DFT results

Compound & Symmetry & Case & Functional & Remark & Electronic DOS in a window of about ±0.4 eV centered on the Fermi energy [states/eV per atom] \\
\hline
ZnCuNiSr & R3m & Cd atom occupying a Zn lattice site, 1 in every 8 substituted & DFT-HSE06 & - & 0.378 \\
In3RhIr2Zr3 & P-62m & - & DFT-HSE06 & doubtful: the average over energy may be far from the value at the Fermi level itself, and can even change the other way & 0.248 \\
Rh4YSi2 & P4_2/mnm & neutral Y monovacancy, 28-atom simulation cell & r2SCAN+SOC & - & 0.689 \\
Ag4Ba2SbAs3 & P-4m2 & neutral Ag monovacancy (site 3 of 3), 30-atom simulation cell & HSE12s & - & 0.338 \\
Ba5Sr2Ca5 & C2/m & Sc substituting for Sr, 1 in 6 & DFT-r2SCAN & - & 1.413 \\
Mo3TiGe7Si & Pm & neutral Ge monovacancy (next to 2 Ge, 2 Mo and 2 Ti), 24-atom simulation cell & DFT-HSE06 & - & 0.354 \\
Sc3Mg5 & Cmmm & neutral Mg monovacancy (site 3 of 3), 32-atom simulation cell & DFT (LDA) & - & 0.944 \\
Cu2AgZn4 & C2/m & - & SG4 & - & 0.244 \\